cobalt at the [1-10] tilt Σ11 (332) symmetric coincidence-site-lattice grain boundary in FCC Cu, area per solute atom of 1.20 nm²; r²SCAN (remark: this method missed its lab check); segregation energy at the most stable site, relative to a substitutional site in bulk Cu (negative = favorable segregation): 0.00 eV